Calculated properties

Formula & Symmetry & System & Functional & Remark & Result \\
\hline
monoclinic Sc$_{2}$SbAsS$_{6}$ & No. 6 & - & HSE03 & - & calculated band gap 0.96 eV \\
fluorite-type PtSn$_{2}$(311) surface & No. 225 & film thickness 9.7 Å & DFT-HSE06 & doubtful: it includes the strain energy of another functional's geometry & specific surface energy 0.78 J/m^2 \\